Within HSE06 hybrid DFT, P on O's site in α-quartz SiO2 (P3221) (charge +1, spin 1, about C1 symmetry, nucleus: Si with 3 O at 1.59 Å and 1 P at 2.23 Å, 2.23 Å from the atom with the most spin) (remark: the ground state is unsure) is found to have a net spin on the atom (in its Voronoi cell) of 0.053 electrons, a net s spin on the atom (in its PAW sphere) of 0.003 electrons, a net p spin on the atom (in its PAW sphere) of 0.005 electrons and a net d spin on the atom (in its PAW sphere) of 0.007 electrons.